Crystal	Case	Method	Remark	Result
Pca2₁ Hf$_{0.5}$Zr$_{0.5}$O$_2$ with 6.25% Ca on cation sites, compensated by vacancies on 3.12% of O sites	stress-free, one quasi-random Hf15Zr15Ca2O62 cell	HSE06 on r2SCAN+rVV10 geometries	not checked against measurements	calculated electronic band gap (counting any defect levels) 5.09 eV
rhombohedral-stacked MoS$_2$ bilayer in the AbA BcB configuration	at -4% biaxial strain, sites lettered from the bottom, anions in capitals	rev-vdW-DF2	not checked against measurements	calculated electronic band gap 1.44 eV
wurtzite Al$_{0.75}$Sc$_{0.25}$N containing 4.17 at.% lanthanum relative to total cations	stress-free, one quasi-random Al34Sc12La2N48 cell, lowest unconstrained path found for polarization reversal in 48 formula units	HSE06 on r2SCAN+rVV10 geometries	-	calculated electronic band gap (at the transition state) 3.97 eV
wurtzite GaN containing 16.7 at.% boron relative to total cations	(0001) film at -2% biaxial strain, one quasi-random Ga40B8N48 cell, lowest unconstrained path found for polarization reversal in 48 formula units	HSE06 on r2SCAN+rVV10 geometries	-	calculated electronic band gap (at the transition state) 3.77 eV